Calculations on Ni2V2O7 (space group C2/m) with r²SCAN yield a mean Ni–neighbor distance (6 nearest neighbors) of 2.069 angstrom. With r²SCAN, we obtain for Ti3NiAg2Al15 (space group Cm) a mean Ni–neighbor distance (6 nearest neighbors) of 2.611 angstrom and a mean Ag–neighbor distance (6 nearest neighbors) of 2.675 angstrom.